HSE gives the H<sub>i</sub>-N<sub>O</sub> associate in theta-aluminium oxide (minimum-energy configuration at every charge state) (remark: the pair may not be bound; not checked against measurements) a ΔE<sub>form</sub> at ε<sub>vol</sub> = -1.5% (hydrostatic), q = -2, E<sub>F</sub> at VBM of 192 meV, a ΔE<sub>form</sub> at ε<sub>vol</sub> = +1.5% (hydrostatic), q = -2, E<sub>F</sub> at VBM of -188 meV, a change in defect formation energy at -2% biaxial strain in the (001) plane for charge state -2, with the Fermi level at the VBM of 332 meV, a change in defect formation energy at +2% biaxial strain in the (001) plane for charge state -2, with the Fermi level at the VBM of -307 meV, a change in defect formation energy at -1% strain under uniaxial stress along [100], charge state -2, Fermi level at the VBM of 63 meV and a change in defect formation energy at +1% strain under uniaxial stress along [100], charge state -2, Fermi level at the VBM of -58 meV.

DD-PBE0 on HSE06 geometries predicts that the Zr<sub>Hf</sub>-N<sub>O</sub> associate in monoclinic hafnium dioxide (charge 0, spin 1/2, on the O site with 3 Hf at a mean 2.08 Å, about C1 symmetry, nucleus: Zr with 6 O at 2.04 to 2.25 Å and 1 N at 2.19 Å, part of the defect, 2.19 Å from the atom with the most spin) (remark: this charge is never the stable one) has an e²qQ/h (⁹¹Zr) of -30.1 MHz and a Voronoi atomic spin population ρ of -0.007 electrons.

RPBE on r2SCAN geometries predicts that substitutional Zn on the Ti site in amorphous Ti<sub>38</sub>B<sub>25</sub>N<sub>37</sub> (unweighted average over sites) (remark: not checked against measurements; a learned potential made the glass; sites were chosen for an easy hop of the host's atom) has an E<sub>b</sub>(solute–V_Ti), neighbouring pair, positive for attraction of 0.29 eV.

harmonic transition-state theory on optB88-vdW//rev-vdW-DF2 predicts that the surface step Al(CH<sub>3</sub>)<sub>3</sub>* + ZrF<sub>4</sub>* → Al(CH<sub>3</sub>)<sub>3</sub>F* + ZrF<sub>3</sub>* at the Al-terminated (110) facet of D0_23-type ZrAl<sub>3</sub> (remark: the same calculation in rev-vdW-DF2 missed its lab check on barriers; the barrier may be too low, as DFT didn't follow the whole path) has a log10 of the forward rate constant in s⁻¹ at 200 °C, per site at unit coverages of -1.4, a log10 of the forward rate constant in s⁻¹ at 300 °C, per site at unit coverages of 1.3, a log10 of the forward rate constant in s⁻¹ at 400 °C, per site at unit coverages of 3.1 and a lg(k<sub>rev</sub>/s⁻¹) at 300 °C, site-normalised, unit coverages of 7.3.

rev-vdW-DF2 predicts that atomic N on the Mo(100) surface (the most weakly bound atom of an adsorbed layer of 10.1 N atoms/nm² (8 per cell), with the others left on the surface, most stable site) has a N vibrational frequency (lowest of three modes, frozen lattice) of 296 cm-1, a N vibrational frequency (second highest of three modes, frozen lattice) of 398 cm-1 and a highest of the three N normal-mode frequencies in a rigid host of 509 cm-1.

transition-state theory on HSE06-D3(BJ)//r2SCAN+rVV10 with a CCSD(T) cluster correction gives the etch step (*O)2Si(CH3)2 + H2O(g) → (*O)2Si(CH3)(OH) + CH4(g) (H2O replacing CH3) on a-SiO<sub>2</sub> with a surface Si-CH<sub>3</sub> concentration of 4.1 × 10¹⁴ cm⁻² (at the Si atom initially bonded to two O (1.64, 1.65 Å) and two C (1.84, 1.85 Å), 1.85 Å bond cleaved, 1.45 nm² surface cell) (remark: r2SCAN+rVV10 missed its lab check on barriers; may include the release of crowding strain; one patch of a glass that a learned potential made; one site of one small amorphous model) a log₁₀[k(25 °C)/s⁻¹] for reaction from the adsorbed complex of -30.0, a log₁₀[k(250 °C)/s⁻¹] for reaction from the adsorbed complex of -12.4 and a log₁₀[k(600 °C)/s⁻¹] for reaction from the adsorbed complex of -3.1.

DD-PBE0 on HSE06 geometries predicts that Hf on Al's site in wurtzite AlN in P63mc (charge 0, spin 1/2, about Cs symmetry, nucleus: Hf with 5 N at 2.02 to 2.94 Å, part of the defect and with the most spin) (remark: hardly checked against measurements for such a metal; the orbital term is left out, and may be large; the isotropic part lacks core polarization) has a Hf-177 isotropic HFCC of 116 MHz and a ¹⁷⁷Hf anisotropic hyperfine parameter b (A∥ = a + 2b) of 25.4 MHz.

r²SCAN gives a Zn atom (bonded to 4 O; 3.96 Å from the defect) at an O vacancy holding two H (charge +2; as one H on metal and a hydroxyl; the missing O was bonded to 2 Ga and 1 Zn; nearest metals Ga at 1.8 Å, Ga at 1.9 Å, Zn at 3.2 Å, Ga at 3.4 Å and Ga at 3.5 Å) in amorphous Ga-Zn-O with Ga:Zn = 2:1 (remark: such values missed their lab check; a learned potential made the glass) a C_Q(⁶⁷Zn) of -15.6 MHz and an electric field gradient asymmetry parameter of 0.19.